Simulation summary

According to PBEsol on r2SCAN geometries, one impact of a neutral 25 eV Kr atom on bare (100) face of Si with tilted dimers in p(2×2) periodicity (normal incidence, aimed 0.1 Å from the topmost Si atom, impact parameters 0.10 Å to top-layer Si and 1.82 Å to Si lying 1.4 Å below the top, slab temperature 0 K) (remark: not checked against measurements; not converged with the k-mesh; one trajectory, not a mean) has an E_final − E_initial (relaxed slab + outgoing species at rest vs. untouched slab + free projectile) of 3.01 eV.